Calculated properties

crystal & functional & remark & result \\
\hline
hexagonal Si$_3$N$_4$(10-10) on top of rhombohedral Bi$_2$GeTe$_4$(0001) & r²SCAN+rVV10 & - & work of separation W$_{sep}$ 0.710 J m-2; d$_{min}$ (film–substrate) 2.19 Å; interfacial dipole 0.697 eV \\
cubic LuRh$_2$(100) on top of cubic LiCl(100) & r²SCAN+rVV10 & this method failed a lab check: work of separation & work of separation W$_{sep}$ 0.645 J m-2 \\
orthorhombic Y$_3$Ge$_4$(001) on top of tetragonal BaSrTi$_2$O$_6$(100) [perovskite (110)] & r²SCAN+rVV10 & this method failed a lab check: work of separation & work of separation W$_{sep}$ 1.93 J m-2 \\
cubic SrCl$_2$(110) on top of tetragonal SrS$_2$(112) & r²SCAN+rVV10 & - & work of separation W$_{sep}$ 0.610 J m-2; d$_{min}$ (film–substrate) 2.87 Å; interfacial dipole -0.515 eV \\